- ordered Cs1.5Na1.5As in R-3m, silicon incorporated on the arsenic sublattice, on 1 of 8 sublattice sites: DFT-r2SCAN (remark: doubtful) highest spin magnetic moment among all atomic sites 0.455 μB
- Na2MgIrO4 in P2/m, nitrogen incorporated on the oxygen sublattice (6-fold site), with 12.5% nitrogen: DFT-PBEsol near-Fermi-level density of states (DOS, window half-width ≈ 0.4 eV) 0.335 states/eV per atom, spin polarisation near the Fermi level 40.68 %, net spin magnetic moment per cell 1.005 μB, highest spin magnetic moment among all atomic sites 0.552 μB